Computed values

Calculations on ZrTi₂ [No. 12] (temperature: 300) with PET-MAD, anharmonic (SCPH), static frequency at 300 K, on a structure that the potential relaxed and DFT didn't yield a static ω(Γ) of the lowest optical branch at T = 300 K (SCPH, MLIP) of 65 cm^-1.
With PET-OMat, anharmonic (SCPH), static frequency at 300 K, on a structure that the potential relaxed and DFT didn't, we obtain for ordered Mg₀.₅Cd₀.₅I₂ [No. 82] (temperature: 300) a static ω(Γ) of the lowest optical branch at T = 300 K (SCPH, MLIP) of 25 cm^-1.
Calculations on KSr₃Hf₂Nb₂O₁₂ [No. 115] (temperature: 300) with PET-OMAD, anharmonic (SCPH), static frequency at 300 K, on a structure that the potential relaxed and DFT didn't yield a static ω(Γ) of the lowest optical branch at T = 300 K (SCPH, MLIP) of -37 cm^-1.
With PET-MAD, anharmonic (SCPH), static frequency at 300 K, on a structure that the potential relaxed and DFT didn't, we obtain for BeCN₂ [No. 36] (temperature: 300) a static ω(Γ) of the lowest optical branch at T = 300 K (SCPH, MLIP) of 268 cm^-1.
Calculations on Ca₃AuN [No. 221] (temperature: 300) with PET-MAD, anharmonic (SCPH), static frequency at 300 K, on a structure that the potential relaxed and DFT didn't yield a static ω(Γ) of the lowest optical branch at T = 300 K (SCPH, MLIP) of 73 cm^-1.
With PET-OMat, anharmonic (SCPH), static frequency at 300 K, on a structure that the potential relaxed and DFT didn't, we obtain for BiSn₄PTe₄ [No. 79] (temperature: 300) a static ω(Γ) of the lowest optical branch at T = 300 K (SCPH, MLIP) of 39 cm^-1.
With PET-OMAD, anharmonic (SCPH), static frequency at 300 K, on a structure that the potential relaxed and DFT didn't, we obtain for MgSn4Te5 [I4/m] (temperature: 300) a static ω(Γ) of the lowest optical branch at T = 300 K (SCPH, MLIP) of 38 cm^-1.
With PET-OMat, anharmonic (SCPH), static frequency at 300 K, on a structure that the potential relaxed and DFT didn't, we obtain for TlBi₂Sn₂PTe₄ [No. 8] (temperature: 300) a static ω(Γ) of the lowest optical branch at T = 300 K (SCPH, MLIP) of 17 cm^-1.
With PET-MAD, anharmonic (SCPH), static frequency at 300 K, on a structure that the potential relaxed and DFT didn't, we obtain for Rb3LiBr4 [R-3c] (temperature: 300) a static ω(Γ) of the lowest optical branch at T = 300 K (SCPH, MLIP) of 34 cm^-1.